| crystal | symmetry | theory | remark | formation energy from the elements [eV per atom] |
|---|---|---|---|---|
| Au3CuSn4 | P2/m | DFT (r2SCAN) | doubtful: it includes the strain energy of another functional's geometry | -0.10 |